Computed values

Q: What does rVV10 give for diindium pentatelluride in C2/m, no. 12 (+0.75% uniaxial strain along [010])?
A: The lowest optical phonon frequency at Γ (imaginary shown as negative) is 33.08 1/cm.